DFT results

PBEsol gives K₅HBr₄ (R-3m, #166) an enthalpy of formation of -1.51 eV per atom. PBEsol gives Rh₂CoBi (I4/mmm, #139) (spins up-up-down) a mean NN distance of 2.741 angstrom. r²SCAN gives RuAg₂O₂F₄ (C2/m, #12) (-3% biaxial strain in the (010) plane) a mean atomic volume of 14.1 Å³/atom. r²SCAN predicts that HfZrPt₂AlBi (I-4, #82) (+2% uniaxial strain along [001], other dimensions held) has a computed band gap of 1.00 eV. MACE-MPA-0 (machine-learned potential) gives Mg₄PdHg₂ (R-3m, #166) (remark: without LO-TO splitting) a highest phonon wavenumber at q = 0 (without LO–TO splitting) of 217 cm^-1. LDA gives Ni₂Cu₄Al (R3m, #160) an electronic density of states near the Fermi level (within about 0.2 eV) of 0.641 states/eV per atom and a largest on-site spin moment of 0.220 Bohr magnetons. r²SCAN gives Zr2VGe6 (C222) a mean atomic volume of 16.9 Å³/atom. r²SCAN predicts that As3N5 (C2/c) (at 5 GPa) has a mean atomic volume of 14.5 Å³/atom.